First-principles data

When the gas-phase dissociative electron attachment e⁻ + VMe3 → VMe2 + CH3⁻ is calculated with ωB97M-V//ωB97X-D3(BJ) (remark: not checked against measurements), the thermochemical threshold energy at 0 K is 2.24 eV.

We ran ωB97X-D3(BJ) on the gas-phase reaction MoO2I2 + SiH3N(CH3)2 → MoO2(N(CH3)2)I + SiH3I and found that its reaction entropy at 298 K and 1 bar is -9.1 J/(mol K) and its zero-point contribution to the reaction enthalpy is -0.7 kJ/mol.

When a Ga atom (bonded to 4 O; 3.61 Å from the defect) at an O vacancy holding one H (charge -1; as H on metal; the missing O was bonded to 3 In and 1 Zn; nearest metals In at 1.7 Å, Zn at 2.0 Å, In at 2.5 Å, In at 2.7 Å and In at 2.8 Å) in low-density a-InGaZnO4 (ρ = 5.53 g/cm³) is calculated with r2SCAN (remark: not checked against measurements; a learned potential made the glass; it may ionize in a larger cell; metals trap two of the electrons, and in HSE06 such forms are almost never as stable as charge +1; without the cell's charged background, about 0.2 eV higher per unit of positive charge; with the core hole its sign may differ), the initial-state Ga 1s binding-energy shift (relative to its element's mean in the defect-free film) is 0.23 eV and the initial-state Ga 1s binding-energy shift (relative to the same atom without the defect) is -0.02 eV.

When the reaction Si-N + HCl → Si-Cl + H-N of one molecule with one Si-N bond in a-Si3N4 (one bond selected for low ETS, r = 1.65 Å, CN(attacked Si) = 4 N, CN(leaving N) = 3 Si, θ(Si–N–Si) = 118° and 132° relative to the bond) is calculated with r²SCAN+rVV10 (remark: a learned potential made the glass; the molecule falls apart with no barrier; the attacked bond doesn't fully break), the zero-point correction to the reaction energy (from the free gas and the empty glass) is 0.20 eV.

We ran RPBE + harmonic transition-state theory on rescaled r²SCAN geometries and vibrations on oxygen interstitial migration in Cu in Fm-3m (H2O/H2 atmosphere at 1 bar per gas, treated as a dilute solid solution with no compound precipitation) (remark: the same calculation in r2SCAN missed its lab check on diffusivities) and found that its log10 of the permeability in atoms/(m s) (100 °C) is -21.3, its log10 of the permeability in atoms/(m s) (400 °C) is -2.7 and its log10 of the permeability in atoms/(m s) (800 °C) is 6.2.

We ran CCSD(T)//PBE0-D3(BJ) on the gas-phase reaction SiPh(OMe)3 + H2O → SiPh(OH)(OMe)2 + MeOH (remark: not checked against measurements) and found that its reaction enthalpy at 298 K is 5.1 kJ/mol.

When a Cl atom (bonded to Mo) of intact adsorbed MoO2Cl2 on fluorinated monoclinic HfO2(001), with 7.6 bridging F per nm² (coverage 0.95 per nm²) is calculated with PBEsol ΔSCF on r²SCAN+rVV10 geometries (remark: not checked against measurements; one of several forms of this termination; the surface is metastable, as it has a lower form; partly dissociated, with a bond stretched by over 18%), the core-level Cl 2p3/2 binding-energy shift (relative to Cl bonded to Mo in gaseous MoO2Cl2) is -1.62 eV.

When (0001)-oriented α-quartz SiO2 taken from a bare surface of siloxane bridges to a loading of 4.9 adsorbed HBr per nm² (1.44 nm^2 surface supercell) is calculated with r²SCAN+rVV10 (remark: a rebuilt layer, which a real surface needn't reach), the mean Bader charge before the modification (surface O bonded to 1 H of the added atoms) is -1.67 e, the mean Bader charge after the modification (surface O bonded to 1 H of the added atoms) is -1.47 e, the mean length of the intact back bonds to Si before the modification (surface O bonded to 1 H of the added atoms) is 1.609 Å and the mean length of the intact back bonds to Si after the modification (surface O bonded to 1 H of the added atoms) is 1.605 Å.

When gaseous GaMe2(NEt2) (name: (diethylamido)dimethylgallium) is calculated with r²SCAN-D4//ωB97X-D3(BJ) (remark: this method's mean absolute error is over its lab check's limit), the vertical ionization energy is 7.50 eV.

When a substitutional silicon impurity at the hafnium site (SiHf) in ordered Hf0.5Zr0.5O2 in Pc (polar orthorhombic phase, Hf and Zr in alternate (001) planes, charge -1, spin 1/2, about C1 symmetry, nucleus: O with 1 Si at 1.67 Å, 1 Hf at 2.17 Å and 1 Zr at 2.24 Å, 1.67 Å from the atom with the most spin) is calculated with HSE06, the principal ¹⁷O hyperfine value (smallest in size) is -55.9 MHz, the principal ¹⁷O hyperfine value (middle in size) is -56.9 MHz, the principal ¹⁷O hyperfine value (largest in size) is -88.4 MHz and the core-polarization part of the isotropic ¹⁷O hyperfine coupling is 7.44 MHz.

When the reaction H2* → 2 H* on Ru(0001) precovered with 1.3 PhEt per nm² (1.59 nm² cell, PhEt: ethylbenzene) is calculated with rev-vdW-DF2, the H-H distance in the transition state (breaking bond) is 1.14 Å, the magnitude of the transition state's imaginary frequency (rigid slab) is 699 cm-1, the net Bader charge on the adsorbate in the transition state is -0.14 e and the zero-point correction to the forward barrier is -0.07 eV.

When the aqueous cleavage of the Si-O bond of Si(OH)2-O in the ring Si(OH)2O(Si(OH)2O) (a cluster model of strained SiO2) by acid hydrolysis with H3O⁺ (3 additional explicit water molecules, 1 M etchant, associative mechanism) is calculated with r²SCAN-D4/SMD//B3LYP-D4 (remark: this method missed its lab check; probably too high, as the hydronium must stay beside the bond), the Gibbs energy of the reactant complex relative to the separated reactants (25 °C) is 25.9 kJ/mol, the Gibbs energy of the first transition state relative to the separated reactants (Si-O forms, 25 °C) is 35.6 kJ/mol, the Gibbs energy of the intermediate relative to the separated reactants (adduct, 25 °C) is 33.1 kJ/mol and the Gibbs energy of the product complex relative to the separated reactants (25 °C) is -61.0 kJ/mol.

We ran ωB97M-V//ωB97X-D3(BJ) on the dissociative attachment process e + SiHFI → F + SiHI⁻ in the gas phase (remark: not checked against measurements) and found that its thermochemical threshold energy at 0 K is 3.52 eV.

We ran ωB97M-V/SMD//B3LYP-D4 on the cleavage of the Si-Si bond in the Si model cluster Si(SiH3)(OH)2-SiH3 by HO2⁻ in aqueous solution with retention of the anion's O-O bond (3 additional explicit water molecules, 1 M etchant, associative mechanism) (remark: this method missed its lab check) and found that its Gibbs energy barrier at 25 °C (largest rise from the reactants or any minimum reached first) is 25.9 kJ/mol and its log10 of the Eyring rate per bond in s⁻¹ (25 °C, 1 mol/L of etchant) is 8.2.

We ran PBE0-D3(BJ)/SMD//B3LYP-D4 on the aqueous cleavage of the Si-O bond of Si(NHSiH3)(OSiH3)(OH)-OSiH3 (a cluster model of silicon oxynitride) by acid hydrolysis with H3O⁺ (3 further explicit waters, etchant at 1 mol/L, associative path) (remark: this method missed its lab check; in ωB97M-V/SMD it lies below a neighboring minimum, so is no barrier from that side) and found that its Gibbs energy of the second transition state relative to the separated reactants (H transfer, 25 °C) is 36.3 kJ/mol.

We ran scalar-relativistic r²SCAN on the helium–tellurium neutral-atom pair in isolation (energetically lowest electronic state obtained) and found that its energy of the next electron configuration found above the lowest (3 Å apart) is 0.09 eV.

We ran r²SCAN+rVV10 on the etch step (*Si)3Si(CH3) + H2O(g) → (*Si)3Si(OH) + CH4(g) (H2O replacing CH3) on Si(111), with one CH3 on each top Si atom (1.15 nm^2 surface supercell) and found that its zero-point correction to the activation barrier (from the adsorbed state) is -0.07 eV, its zero-point correction to the transition-state energy (relative to the separated reactants) is -0.03 eV, its zero-point correction to the adsorption energy before reaction is 0.03 eV and its zero-point correction to the reaction energy (from the separated reactants to the separated products) is 0.00 eV.

When the reaction Pt(CO)2(PF3)(g) + e⁻ → Pt(CO)2⁺(g) + PF3⁻(g) + e⁻ is calculated with B2GP-PLYP-D3(BJ)//ωB97X-D3(BJ) (remark: not checked against measurements), the thermochemical threshold energy at 0 K is 10.60 eV.

We ran binary-encounter-Bethe (BEB) theory on Hartree-Fock orbitals with an ωB97M-V threshold on gaseous AlF3(NCMe) (name: (acetonitrile)trifluoroaluminium) (remark: not checked against measurements; its ionization threshold is unsure) and found that its total electron-impact ionization cross section at 15 eV is 0.235 Å², its total electron-impact ionization cross section at 20 eV is 1.63 Å², its total electron-impact ionization cross section at 30 eV is 5.03 Å², its total electron-impact ionization cross section at 50 eV is 8.57 Å², its total electron-impact ionization cross section at 70 eV is 9.92 Å² and its total electron-impact ionization cross section at 100 eV is 10.4 Å².

When an N dangling bond (backed by two Si) near the interface of Si3N4 on Si(001) (0.4 Å into the amorphous Si3N4 from interface 1) is calculated with r2SCAN (remark: one site in one model; the defect moves or rebonds away from this site; the same calculation in HSE06 missed its lab check), the transition level above valence band of Si (0/-1) is 0.34 eV.

We ran r²SCAN+rVV10 on rescaled r²SCAN geometries on H trapped at a vacancy of Ti in Ti2AlN in P63/mmc (H next to 1 Al and 2 Ti) (remark: not checked against measurements) and found that its binding energy of interstitial H to the vacancy (positive if they attract, without zero-point energy) is 0.39 eV and its binding energy of interstitial H to the vacancy (positive if they attract, with zero-point energy from r2SCAN) is 0.35 eV.

We ran r²SCAN-D4/SMD//B3LYP-D4 with 12 explicit outer waters on the formation of [Ga(C2H3O3)(H2O)4]²⁺ and 2 H2O from [Ga(H2O)6]³⁺ and C2H3O3⁻ in aqueous solution (ligand, in any protonation state: glycolate) (remark: the same calculation in ωB97M-V/SMD missed its lab check; the method's mean absolute error on like measurements is 1.9 log units) and found that its log10 of the binding constant at 25 °C is 8.3.

When the sulfur interstitial (S_i) in W in Im-3m is calculated with LAK + defect scattering theory (remark: spin-orbit coupling would change it), the residual resistivity in the dilute limit is 22.7 μΩ cm per at.%.

When a substitutional tin impurity at the molybdenum site (SnMo) in molybdenite (MoS2) in P6_3/mmc is calculated with DD-RSH-CAM, the transition level above valence band (0/-1) is 0.35 eV, the transition level below conduction band (0/-1) is 1.12 eV, the transition level above valence band (-1/-2) is 0.95 eV and the transition level below conduction band (-1/-2) is 0.52 eV.

When the gas-phase reaction Ir(C5Me5)(C2H4)2 + NH3 → Ir(NH2)(C2H4)2 + C5Me5H is calculated with CCSD(T)//PBE0-D3(BJ) (remark: not checked against measurements), the reaction enthalpy at 298 K is 243.1 kJ/mol.

When Cl* + SiH4* → HCl* + SiH3* on Si-terminated NiSi2(111) is calculated with harmonic transition-state theory on optB88-vdW//rev-vdW-DF2 (remark: the same calculation in rev-vdW-DF2 missed its lab check on barriers; only an estimate, as no saddle converged), the log10 of the forward rate constant in s⁻¹ (200 °C, per site at unit coverages) is -3.1, the log10 of the forward rate constant in s⁻¹ (300 °C, per site at unit coverages) is -0.6, the log10 of the forward rate constant in s⁻¹ (400 °C, per site at unit coverages) is 1.1 and the log10 of the backward rate constant in s⁻¹ (300 °C, per site at unit coverages) is 5.3.

When an O atom (bonded to 2 In, 1 Ga and 1 Zn; 3.90 Å from the defect) at interstitial H (charge +1; as a hydroxyl; nearest metals Ga at 2.4 Å, Ga at 2.6 Å, In at 2.8 Å, Zn at 3.1 Å and In at 3.3 Å) in amorphous In-Ga-Zn-O (In:Ga:Zn = 1:1:2) is calculated with HSE06 on r²SCAN geometries (remark: such values missed their lab check; a learned potential made the glass), the quadrupole coupling C_Q of ¹⁷O is -3.92 MHz.

We ran ωB97M-V//ωB97X-D3(BJ) on the gas-phase dissociation MnO3Cl⁺ (rearranged) → MnO3⁺ (rearranged) + Cl (remark: not checked against measurements; unsure, as CCSD(T) disagrees; the double hybrid and the other functionals disagree; spin-contaminated) and found that its dissociation energy at 0 K is 1.82 eV.

When a Cl atom (in BCl2; bonded to B) of reacted BCl3 (split into BCl2 (on Ni and Si) and Cl (on Si)) on pristine NiSi(010) in the Pnma setting with b as the smallest lattice parameter (surface coverage 0.89 nm⁻²) is calculated with r²SCAN+rVV10 (remark: the thin slab distorts; the surface is metastable, as it has a lower form; other products may be lower), the bond length Cl-B is 1.81 Å and the height above the adsorbate-free surface's top heavy atom is 2.8 Å.

When gaseous Mo(NCMe)⁻ (sextet, anion of: (acetonitrile)molybdenum) is calculated with PBE0-D3(BJ)//ωB97X-D3(BJ) (remark: the quartet is spin-contaminated, so the true gap may differ much; a ground state's spin is unsure), the electronic energy of the quartet relative to the sextet is 0.13 eV.

We ran r²SCAN on HSE06 geometries on a substitutional copper impurity at the zirconium site (CuZr) in baddeleyite (ZrO2) (charge 0, spin 1/2, about C1 symmetry, nucleus: Cu with 4 O at 1.81 to 1.89 Å, part of the defect, 3.07 Å from the atom with the most spin) (remark: transition-metal guests' couplings missed their lab check) and found that its isotropic ⁶³Cu hyperfine coupling a is -3.35 MHz and its axial ⁶³Cu hyperfine coupling b (A∥ = a + 2b) is 2.26 MHz.

When O on Ge's site in diamond-cubic Ge in Fd-3m (charge -1, 1 unpaired electron, O relaxed off the site, like an interstitial beside a vacancy, no free-carrier scattering, 1e20 defects/cm³) is calculated with r²SCAN + T-matrix and Boltzmann transport (remark: this method missed its lab check on dopants that give free carriers; leaves out scattering by the defect's spin or reorientation; rough, as an atom is too loosely held to be harmonic), the lattice thermal conductivity at 300 K (free paths limited by boundaries to 20 nm) is 5.68 W/(m K), the lattice thermal conductivity at 300 K (free paths limited by boundaries to 100 nm) is 9.18 W/(m K) and the lattice thermal conductivity at 300 K (free paths limited by boundaries to 1000 nm) is 12.7 W/(m K).